Calculated properties

## Cu10ScY [Pmmm]
r2SCAN results
N_4d(E_F) of Y in states/(eV·Y atom): 0.82
N_3d(E_F) of Sc in states/(eV·Sc atom): 1.05
N_3d(E_F) of Cu in states/(eV·Cu atom): 0.14

## Ga5Zn2Ti5 [C2/m]
r2SCAN results
N_3d(E_F) of Ti in states/(eV·Ti atom): 0.91
N_3d(E_F) of Zn in states/(eV·Zn atom): 0.014
N_4s(E_F) of Ga in states/(eV·Ga atom): 0.009
N_4p(E_F) of Ga in states/(eV·Ga atom): 0.10

## Cu5Pd4As [C2/m]
r2SCAN results
N_4d(E_F) of Pd in states/(eV·Pd atom): 0.28
N_3d(E_F) of Cu in states/(eV·Cu atom): 0.12
N_4s(E_F) of As in states/(eV·As atom): 0.074
N_4p(E_F) of As in states/(eV·As atom): 0.54

## Rh4La2Ge3As [P-4m2]
r2SCAN results
N_4p(E_F) of As in states/(eV·As atom): 0.17